First-principles data

SrGaSbSe₄ (space group Ama2) by r2SCAN+rVV10 → ΔEf -1.00 eV per atom
KMoO2(AsO4) (space group Fddd) by DFT (r2SCAN) → ΔEf -1.87 eV per atom
LuGaC (space group Cmcm) by r2SCAN+rVV10 → ΔEf -0.51 eV per atom
AcCrS₃ (space group R-3c) by r2SCAN+rVV10 → ΔEf -1.79 eV per atom